Computed values

## HfO2 in P21212, (010) surface, 5.1 Å film
PBEsol results
average nearest-neighbor distance: 1.959 angstrom
distance between the top and bottom atomic planes of the slab: 4.382 angstrom
separation of the closest pair of atoms: 1.946 angstrom

## ZrGeSi(001) surface in C2/c, slab thickness = 4.5 Å
PBEsol results
average nearest-neighbor distance: 2.551 angstrom
distance between the top and bottom atomic planes of the slab: 2.362 angstrom
separation of the closest pair of atoms: 2.404 angstrom